Calculated properties

At the BEEF-vdW on rev-vdW-DF2 geometries level, an ordered monolayer of the alcohol C10H5F17O (R-OH → RO* + H*, R = 1H,1H,2H,2H-perfluorodecyl, H* on a surface anion) on bare monoclinic HfO2(001) (remark: this kind of calculation missed its lab check; at one density or more, the reference surface relaxed to a lower form) shows a SAM packing density with the lowest energy per adsorbate (1.9 vs 2.53 vs 3.79) of 1.90 molecules/nm².